Calculated properties

1. interstitial O in non-crystalline Ga-Zn oxide of metal ratio Ga:Zn = 5:1, at the position where it settles into a peroxide moiety at charge 0, one O bridging Ga atoms at 1.93 and 1.95 Å, the other bridging Ga atoms at 2.02 and 2.04 Å: DFT (r2SCAN) (remark: a learned potential made the glass; not checked against measurements, and a related check on crystals missed; the RPA puts such levels lower in energy; one site in one model; includes a lasting rearrangement of the glass) (0/2-) thermodynamic transition level below the conduction band edge 1.49 eV
2. a shorted capacitor of polar (Pca21) HfO2 (001) between B-ended ZrB2(0001) electrodes, 8 cation planes thick, AlB2-type ZrB2 strained to fit the film, abrupt single-domain model, polarization counted from cubic fluorite: PBEsol with a finer k-mesh on r2SCAN+rVV10 geometries (remark: the same calculation in r2SCAN+rVV10 missed its lab check; includes any change in the interface's bonding) Δφ_Bn on switching P from pointing toward the electrode to pointing away from it -0.67 eV
3. SiO₂(101) (α-cristobalite, single SiOH: 4.9 nm⁻²), surface O atom (bonded to H and Si, and to Mg of the adsorbate; level with the adsorbate-free surface's top heavy atom) beside the adsorbed product of the step O-Mg(C5H5)* + H2O → O-Mg(OH)* + CpH (earlier: MgCp2 binds at O-H and loses Cp as CpH), adsorbate coverage of 0.61 per nm²: PBEsol ΔSCF on r2SCAN+rVV10 geometries (remark: its lab check passed, but had no case like this; the product may have lower forms) oxygen 1s ionisation energy referred to the adsorbate-free surface's vacuum level after calibration against a single measured line 539.86 eV, O 1s chemical shift referenced to the substrate's own O 1s line 1.91 eV
4. a-InZnO (In:Zn = 1:5), O atom (bonded to 4 Zn; to 5 Zn without the defect; 2.62 Å from the defect) at an O vacancy holding one H (charge +1; as H on metal; the missing O was bonded to 4 Zn; nearest metals Zn at 2.0 Å, Zn at 2.1 Å, Zn at 2.2 Å, Zn at 2.6 Å and Zn at 3.6 Å): LAK on r2SCAN geometries (remark: such values missed their lab check; a learned potential made the glass; includes a lasting rearrangement of the glass) oxygen-17 quadrupolar coupling C_Q 3.02 MHz
5. initially clean monoclinic ZrO₂(1̄11) with 3.0 HF per nm² adsorbed, removal of one surface atom as H2O(g), 1.33 nm^2 surface supercell: HSE06//r2SCAN+rVV10 (remark: not checked against measurements; a rebuilt layer, which a real surface needn't reach; an upper bound) minimum removal energy over the sites sampled, any ligands coming from the surface 1.12 eV
6. the gas-phase dissociation Rh(O)H → RhO + H: B2GP-PLYP-D3(BJ)//ωB97X-D3(BJ) (remark: not checked against measurements) bond dissociation energy D_0 2.48 eV
7. interstitial O in non-crystalline Ga-Zn oxide of metal ratio Ga:Zn = 2:1, at a site where it rests at charge 0 as a peroxide ion, with O bonded to Ga at 1.89 Å, Zn at 2.10 Å, and O bonded to Ga at 1.95 Å, Zn at 2.16 Å, Zn at 2.22 Å, Fermi level at the conduction band minimum, against ½O2: DD-PBE0 (remark: a learned potential made the glass; not checked against measurements, and a related check on crystals missed; a single hole may be bound too weakly; one site in one model) E_f (q = -1) -0.78 eV
8. TaN(001)/m-HfO₂(001)/TaN(001) stack, O atom (bonded to 3 Hf at 2.11 to 2.53 Å and 1 Ta at 2.23 Å; 2.2 Å into the monoclinic HfO2(001) from the electrode's outer plane) in a stack: LAK ΔSCF on r2SCAN geometries (remark: atoms' shifts narrowly missed their lab check; one small model of the interface; the stack has a lower, rebuilt form; the oxide's binding energies are probably too high) O 1s core-level binding energy referenced to E_F and calibrated against one experimental peak 531.98 eV
9. amorphous In-Ga-Zn oxide (In:Ga:Zn = 4:2:3), In atom (neighbours O at 2.02, 2.14, 2.19, 2.26 and 2.29 Å; H at 1.94 Å; nearest metal In at 3.07 Å; 1.94 Å from the defect) at an O vacancy holding two H (charge +2; as one H on metal and a hydroxyl; the missing O was bonded to 3 In and 1 Zn; nearest metals In at 2.0 Å, Zn at 2.1 Å, In at 2.3 Å, In at 2.7 Å and Ga at 3.1 Å): DFT (r2SCAN) (remark: not checked against measurements; a learned potential made the glass; without the cell's charged background, about 0.2 eV higher per unit of positive charge; with the core hole its sign may differ) initial-state In 1s core-level binding energy shift relative to the In average in the defect-free film -0.05 eV, ΔE_B(In 1s, initial state) with respect to the same site in the defect-free cell 0.26 eV
10. single Pd adatom on H-terminated Si(111) (one H per surface Si atom): transition-state theory on PBEsol with r2SCAN+rVV10's prefactor (remark: the same calculation in r2SCAN+rVV10 missed its lab check on barriers; it lies within the top layers, so is no ordinary adatom) adatom hop rate per path along the easy diffusion direction at 25 °C 26000 s⁻¹, adatom hop rate per path along the easy diffusion direction at 100 °C 1.1e+06 s⁻¹, adatom hop rate per path along the easy diffusion direction at 250 °C 8.5e+07 s⁻¹, adatom hop rate per path along the easy diffusion direction at 400 °C 9.3e+08 s⁻¹
11. free-standing Hf₀.₅Zr₀.₅O₂ slab (parent phase: polar orthorhombic Pca21, orientation: (100), cation layers: 2), bulk polarization along c, layer-by-layer Hf/Zr ordering, no adsorbates, face labels follow the as-cut polarization: PBEsol on r2SCAN+rVV10 geometries (remark: not checked against measurements; the film left that phase as it relaxed, and what it became depends on the search) slab energy in excess of the bulk crystal divided by the total area of both surfaces 1.343 J m⁻², energy with respect to the bulk monoclinic (P21/c) phase 1123.9 meV per cation, difference in vacuum energy level, positively poled face minus negatively poled face 0.00 eV
12. amorphous mixed oxide of indium, gallium and zinc in the atomic proportions 1:4:1, O atom (bonded to 3 Ga; 2.60 Å from the defect) at interstitial H (charge -1; as H on metal; nearest metals Ga at 1.5 Å, Zn at 1.7 Å, Ga at 2.9 Å, Ga at 3.3 Å and Ga at 3.4 Å): HSE06 on r2SCAN geometries (remark: such values missed their lab check; a learned potential made the glass; usually not the lowest form at this charge) oxygen-17 quadrupolar coupling C_Q 6.04 MHz
13. [MoO₃(C₂H₄NO₂)(OH)]²⁻ + C₂H₅NO₂ ⇌ [MoO₃(C₂H₄NO₂)₂]²⁻ + H₂O in water, ligand, in any protonation state: glycinate: PBE0-D3(BJ)/SMD//B3LYP-D4 with 12 explicit outer waters (remark: not checked against measurements, and ωB97M-V/SMD's mean absolute error on binding constants is 1.8 log units) log K value for the reaction at 25 °C 3.6
14. isolated Mg⁰–Cr⁰ atom pair, lowest electronic state found, head-on collision, vs. center-of-mass energy: scalar-relativistic LDA (remark: not checked against measurements) r_min(E = 1000 eV) 0.4214 angstrom, r_min(E = 3000 eV) 0.2722 angstrom
15. the gas-phase reaction AlH2(CH3) → AlH(CH2) + H2: transition-state theory on CCSD(T)//PBE0-D3(BJ) with Lindemann falloff (remark: the same calculation in ωB97M-V missed its lab check on main-group rates) log10 of the rate constant in s⁻¹ at 300 °C in 100 Pa of N₂ -13.6
16. NH₃ attack on Si(OH)₃-F with Si–F cleavage in water, associative attack at 1 molar etchant, with 3 more water molecules included explicitly: ωB97M-V/C-PCM//B3LYP-D4 (remark: this method missed its lab check) G_rel of the reactant complex (RC) at 25 °C, with the infinitely separated reactants set to zero 17.9 kJ mol⁻¹, first transition-state free energy referenced to the reactants at infinite separation (silicon–nitrogen bond formation, 25 °C) 39.3 kJ mol⁻¹, Gibbs free energy change for forming the intermediate adduct from the separated reactants at 25 °C 20.4 kJ mol⁻¹, relative free energy of TS2 at 25 °C (Si-F cleavage, separated reactants taken as zero) 74.6 kJ mol⁻¹, Gibbs free energy of the product complex relative to the separated reactants at 25 °C 69.5 kJ mol⁻¹
17. the gas-phase dissociation HfEt(NMe2)2⁺ (rearranged) → Hf(NMe2)2⁺ + C2H5: ωB97M-V//ωB97X-D3(BJ) (remark: not checked against measurements) dissociation energy (T = 0 K) 3.26 eV
18. gaseous CuCp(thf)⁺, doublet, cation of: (cyclopentadienyl)(tetrahydrofuran)copper: ωB97X-D3(BJ) Cu Hirshfeld charge 0.53 e, Hirshfeld partial charge on the cyclopentadienyl (Cp) ligand 0.18 e, Hirshfeld charge on the tetrahydrofuran ligand 0.29 e, Hirshfeld atomic spin population of copper 0.31, Cp spin population (Hirshfeld) 0.66, Hirshfeld spin population on the tetrahydrofuran ligand 0.02
19. gas-phase dissociation HfH(vinyl)3 → Hf(vinyl)3 + H: B2GP-PLYP-D3(BJ)//ωB97X-D3(BJ) (remark: not checked against measurements) bond dissociation energy D_0 3.30 eV
20. gas-phase ion-pair formation e⁻ + SiMe2(SMe) → SiMe(SMe)⁺ + CH3⁻ + e⁻: CCSD(T)//ωB97X-D3(BJ) (remark: not checked against measurements) thermochemical threshold at 0 K 10.07 eV
21. Mo substituting for S in free-standing monolayer 2H-MoS₂: r2SCAN+rVV10+SOC (remark: such values missed their lab check) (1+/0) thermodynamic transition level above the valence band edge 0.37 eV, (1+/0) thermodynamic transition level below the conduction band edge 1.36 eV, (+1/0) transition level referenced to vacuum -5.75 eV, (0/1-) thermodynamic transition level above the valence band edge 1.38 eV, (0/1-) thermodynamic transition level below the conduction band edge 0.35 eV, (0/-1) transition level referenced to vacuum -4.75 eV
22. the gas-phase dissociative ionization e⁻ + RuO2(OH) → RuO(OH)⁺ + O + 2 e⁻: B2GP-PLYP-D3(BJ)//ωB97X-D3(BJ) (remark: not checked against measurements) thermochemical threshold at 0 K 13.27 eV
23. tetragonal rutile stannic oxide, Ru_Sn center: DD-RSH-CAM d_NN(Ru–O) at q = -1 2.05 angstrom, off-centre displacement of the Ru atom at charge -1 0.00 angstrom
24. As2 Ba1 Pt1 (space group #63), r2SCAN-optimized geometry with lattice parameters c < a < b: r2SCAN + Boltzmann transport with a constant relaxation time (remark: this method missed its lab check on Hall coefficients for a constant mean free path; so anisotropic that a polycrystal's value can lie far from the mean) ordinary low-field Hall coefficient R_H for B ∥ a at 295 K (negative for electrons) -3.34 ×10⁻¹⁰ m³/C, ordinary R_H at 295 K (H ∥ b, low-field limit, negative if electron-like) 0.983 ×10⁻¹⁰ m³/C, normal Hall coefficient at 295 K in a weak magnetic field parallel to c (negative for n-type conduction) 7.69 ×10⁻¹⁰ m³/C, ordinary Hall coefficient R_0 in the weak-field limit at 295 K, averaged over directions (negative for electron-like carriers) 1.78 ×10⁻¹⁰ m³/C